Computed values

Calculations on O interstitial in amorphous InGaZnO$_{4}$ (charge -2, as an oxide ion, with O bonded to Ga at 1.88 Å, Zn at 1.93 Å, Zn at 2.10 Å, Zn at 2.20 Å) with r2SCAN (remark: a learned potential made the glass) yield a highest harmonic wavenumber of the defect's atoms, with the host held of 591 cm-1 and a Bader charge of that O of -1.29 e. Calculations on an O atom (bonded to 3 In and 1 Ga; 3.47 Å from the defect) at interstitial H (charge -1; as H on metal; nearest metals In at 1.7 Å, Zn at 2.2 Å, Ga at 3.0 Å, In at 3.1 Å and In at 3.5 Å) in amorphous In-Ga-Zn oxide (In:Ga:Zn = 10:1:1) with HSE06 on r²SCAN geometries (remark: such values missed their lab check; a learned potential made the glass; usually not the lowest form at this charge; includes a lasting rearrangement of the glass) yield a quadrupole coupling C_Q of ¹⁷O of -1.93 MHz. With r2SCAN, we obtain for Os$_\text{Al}$ in wurtzite aluminum nitride (net spin 1 μB at charge +2 and 0 μB at charge +1) (remark: this method missed its lab check) a transition level above valence band (+2/+1) of 0.96 eV and a transition level below conduction band (+2/+1) of 3.95 eV. Calculations on a Ga atom (bonded to 4 O; to 5 O without the defect; 2.58 Å from the defect) at an O vacancy with one H 2.0 Å away (charge -1; as H on metal; the missing O was bonded to 1 In and 2 Ga; the metals nearest to the vacant site are In at 1.5 Å, Ga at 2.0 Å, Ga at 2.6 Å, Zn at 3.3 Å and Ga at 3.4 Å) in amorphous oxide with a metal composition of In:Ga:Zn = 2:3:1 with LAK on r²SCAN geometries (remark: such values missed their lab check; a learned potential made the glass; it may ionize in a larger cell; metals trap two of the electrons, and in HSE06 such forms are almost never as stable as charge +1) yield a quadrupole coupling C_Q of ⁷¹Ga of 16.4 MHz. With optB88-vdW//rev-vdW-DF2, we obtain for Rh(C2H4) adsorbed on Rh(100) (remark: the same calculation in rev-vdW-DF2 missed its lab check) a formation energy (against Rh(s), CH4(g) and H2(g)) of 1.58 eV. Calculations on diffusion of the pair of substitutional Al and a vacancy on Ni sites along the (110) twin boundary in MnP-type NiSi with PBEsol (remark: not checked against measurements) yield a segregation energy from the same defect in bulk NiSi (negative if bound) of -1.02 eV. With PBEsol, we obtain for the band of the Ga-N stretch of NH2 bonded to Ga (4 modes per cell) at the reacting site before the step N-H* + HfCl4 → N-HfCl3* + HCl on GaN(10$\bar{1}$0) with all Ga on-top sites singly occupied by NH$_{2}$ and all N on-top sites by H (1.0 nm² cell) a harmonic wavenumber (intensity-weighted mean) of 582 cm-1. With r2SCAN, we obtain for interstitial Si in amorphous Ru$_{46}$W$_{28}$N$_{26}$ (relaxed from the largest voids, mean over sites) (remark: a learned potential made the glass) a Bader charge of Si (at the easiest hop's saddle) of 1.18 e, a Bader volume of Si (at the easiest hop's saddle) of 10.8 Å³, a magnetic moment of Si (at the easiest hop's saddle) of 0 μB and a distance from Si to its nearest atom (at the easiest hop's saddle) of 1.97 Å. Calculations on the reaction O-B(OEt)2* + H2O → O-B(OH)(OEt)* + EtOH (co-reactant's ligand exchange; following O-H* + B(OEt)3 → O-B(OEt)2* + EtOH; the grafted B is bonded to one O of the surface) on α-cristobalite SiO2(101) with 4.9 single silanols per nm² (1.63 nm² cell) with HSE06-D3(BJ)//r²SCAN+rVV10 with a CCSD(T) cluster correction (remark: r2SCAN+rVV10 missed its lab check on barriers) yield an activation barrier (from the adsorbed state) of 0.92 eV, a transition-state energy (relative to the separated reactants) of 0.22 eV, a reverse barrier (from the adsorbed products) of 0.75 eV and an overall barrier (largest rise from any state to a later one, desorption included) of 1.03 eV. Calculations on H$_{3}$PO$_{4}$-mediated Si–O bond scission in the SiO$_{2}$ model cluster SiF$_{3}$-OSiH$_{3}$ in water (6 further explicit waters, etchant at 1 mol/L, associative path) with ωB97M-V/SMD//B3LYP-D4 (remark: this method missed its lab check) yield a gas-phase electronic part of the Gibbs energy barrier at 25 °C of 40.2 kJ/mol, a continuum solvation part of the Gibbs energy barrier at 25 °C of -3.8 kJ/mol, a zero-point part of the Gibbs energy barrier at 25 °C of 3.3 kJ/mol, a thermal enthalpy part of the Gibbs energy barrier at 25 °C of -3.2 kJ/mol and an entropic (-TΔS) part of the Gibbs energy barrier at 25 °C of 6.0 kJ/mol. With HSE06 ΔSCF on r²SCAN+rVV10 geometries, we obtain for an F atom (bonded to Mo; accepting an H bond from O; one of 4 alike) of intact adsorbed MoF6 on hydroxylated h-La$_{2}$O$_{3}$(0001) with 10.0 OH nm⁻² (coverage 0.83 per nm²) (remark: its lab check passed, but had no case like this; one of several forms of this termination; the surface is metastable, as it has a lower form; a bond of the surface opens; a little less sure, as it converged slowly) a core-level F 1s binding energy (from the vacuum level of the adsorbate-free surface, calibrated to one measured line) of 688.64 eV. With LAK on r²SCAN geometries, we obtain for an O atom (bonded to 4 Zn; 3.13 Å from the defect) at interstitial H (charge +1; as a hydroxyl; nearest metals Zn at 2.3 Å, Zn at 2.5 Å, Zn at 2.5 Å, Zn at 2.6 Å and Zn at 2.7 Å) in amorphous Ga-Zn oxide (Ga:Zn = 1:5) (remark: such values missed their lab check; a learned potential made the glass) a quadrupole coupling C_Q of ¹⁷O of -1.21 MHz. With rev-vdW-DF2, we obtain for outward S diffusion at Pd(111) (1.7 S atoms/nm², from its most stable site 2.15 to 4.3 Å deep to that up to 2.15 Å deep) (remark: not checked against measurements; the saddle leads to a state with a displaced host atom) an overall barrier (without zero-point energy) of 0.65 eV, a zero-point correction to the barrier of -0.03 eV and a rate prefactor (300 °C) of 9.6e+12 s⁻¹. With PBE0-D3(BJ), we obtain for the gas-phase reaction LaCp2(SiMe3) → LaCp2 + SiMe3 (remark: not checked against measurements) a reaction entropy at 298 K and 1 bar of 191 J/(mol K). With HSE06 on r²SCAN+rVV10 geometries, we obtain for a substrate-free ZrO$_{2}$ film 6 cation layers thick, cut parallel to the (100) plane of the antipolar Pbca crystal (indexed on a 10.1 × 5.3 × 5.1 Å cell, with 2 × (O replaced by NH) on each face per 27 Å² cell) (remark: not checked against measurements; the bare film is only metastable) an energy change from the bare film (per O replaced by NH, taking up NH3 and giving off H2O, negative if favorable) of 0.841 eV. With r²SCAN with HSE06 band edges + a polaron self-interaction correction, we obtain for Na on Sr's site in Aurivillius-phase SrBi2Ta2O9 [Cmc21] (remark: a charge may not be stable; this method missed its lab check on levels) a zero phonon line (electron capture at charge 0) of 3.00 eV, a relaxation energy (electron capture at charge 0) of 1.25 eV, a mean phonon energy (electron capture at charge 0) of 52 meV, a lower bound on the Huang Rhys factor (electron capture at charge 0) of 23.9, a classical barrier to nonradiative capture (electron capture at charge 0) of 0.61 eV and an emission width at 300 K (electron capture at charge 0) of 0.69 eV.